DFT results

At the PBEsol level, a neutral Br vacancy in SmBi2O4Br (P4/mmm) (32-atom cell, from the pure elements) shows a formation energy of 2.5 eV.
According to PBEsol, a neutral Zr-on-Cu antisite in Zr5CuSb3 (P63/mcm) (36-atom cell, from the pure elements) has a formation energy of 2.5 eV.
According to optB88-vdW, a neutral Sr antisite on the Ca site in Ga4CaSr (F-43m, #216) (relative to the pure elements, supercell of 48 atoms) (remark: doubtful: it includes the strain energy of another functional's geometry) has a formation energy of 0.1 eV.
According to PBEsol, a neutral In antisite on the Ba site in InPt4Ba (F-43m, #216) (relative to the pure elements, supercell of 24 atoms) has a formation energy of 1.9 eV.
At the SCAN level, a neutral Si vacancy defect (site 1 of 7) in Sn2Ge3Si7 (Pm, #6) (relative to the pure elements, supercell of 24 atoms) (remark: doubtful: it includes the strain energy of another functional's geometry) shows a formation energy of 2.3 eV.
According to r2SCAN+SOC, a neutral Zn vacancy defect (site 5 of 5) in Zn5CdS4Te2 (P3m1, #156) (relative to the pure elements, supercell of 36 atoms) (remark: doubtful: it includes the strain energy of another functional's geometry) has a formation energy of 3.8 eV.
At the PBEsol level, a neutral Ca vacancy (13-fold site) in Ca9Bi3N2 (P-3m1) (28-atom cell, from the pure elements) shows a formation energy of 0.8 eV.
At the HSE06 level, a neutral As antisite on the Ga site (site 2 of 2) in Ga2NAs (Pmc2_1, #26) (relative to the pure elements, supercell of 32 atoms) (remark: doubtful: it includes the strain energy of another functional's geometry) shows a formation energy of 2.0 eV.
According to TM, a neutral Ge vacancy (site 1 of 2) in La5Ge2Te (Fmmm) (32-atom cell, from the pure elements) (remark: doubtful: it includes the strain energy of another functional's geometry) has a formation energy of 2.8 eV.
At the r2SCAN level, a neutral Al vacancy (next to 2 As and 2 Sb) in In4Al4As3Sb5 (Fmm2) (32-atom cell, from the pure elements) shows a formation energy of 3.1 eV.
At the HSE06 level, neutral interstitial Li in NaK3P2O6F2 (P-3m1, #164) (relative to the pure elements, supercell of 28 atoms) (remark: doubtful: it includes the strain energy of another functional's geometry) shows a formation energy of 2.2 eV.
According to PBEsol, a neutral S interstitial in Sc4PSe2S (P2/m, #10) (relative to the pure elements, supercell of 32 atoms) has a formation energy of 2.3 eV.
At the LDA level, a neutral O vacancy (site 2 of 7) in MgCdZn5O7 (R3m) (42-atom cell, from the pure elements) (remark: doubtful: it includes the strain energy of another functional's geometry) shows a formation energy of 4.6 eV.
At the PBEsol level, a neutral Au vacancy defect (site 4 of 5) in CuAg3Au12 (P4/mmm, #123) (relative to the pure elements, supercell of 32 atoms) shows a formation energy of 0.8 eV.
At the PBEsol level, a neutral Ni vacancy defect in Ni2W (Immm, #71) (27-site supercell, μ_Ni at the Ni-rich limit) shows a formation energy of 2.4 eV.
At the HSE06 level, a neutral Nb vacancy defect in Ir2NbTiCa (I-4m2, #119) (relative to the pure elements, supercell of 25 atoms) (remark: doubtful: it includes the strain energy of another functional's geometry) shows a formation energy of 3.4 eV.
At the r2SCAN level, a neutral Li vacancy defect in FeLi2Br4 (Cmmm, #65) (relative to the pure elements, supercell of 28 atoms) shows a formation energy of 2.6 eV.
At the PBEsol level, a neutral Sc vacancy defect in Al3MoSc2 (R-3m, #166) (relative to the pure elements, supercell of 24 atoms) shows a formation energy of 3.2 eV.
At the r2SCAN level, a neutral Se interstitial in In2CuAgSe2Te2 (C2, #5) (relative to the pure elements, supercell of 32 atoms) shows a formation energy of 1.2 eV.
At the SevenNet-l3i5 (machine-learned potential) level, a neutral Hf vacancy in Hf2GaN (P63/mmc) (32-atom cell, from the pure elements) shows a formation energy of 2.8 eV.
At the PBEsol level, a neutral Ga-on-Al antisite (site 3 of 3) in In2Ga2Al3As7 (Cm) (56-atom cell, from the pure elements) shows a formation energy of 0.3 eV.
At the PBEsol level, a neutral Cd vacancy defect (site 1 of 2) in Zn5Cd2MgO8 (Pm, #6) (relative to the pure elements, supercell of 32 atoms) (remark: doubtful) shows a formation energy of 4.5 eV.
According to MACE-MPA-0+D3(BJ) (machine-learned potential), a neutral Sn vacancy (next to 5 S and 1 Se) in a sheet of Sn2PtS5Se (27-atom cell, from the pure elements) has a formation energy of 3.8 eV.
At the SG4 level, a neutral Ir vacancy defect (site 1 of 3) in Ir4MgSr2Ge3 (P-4m2, #115) (relative to the pure elements, supercell of 30 atoms) (remark: doubtful: it includes the strain energy of another functional's geometry) shows a formation energy of 1.7 eV.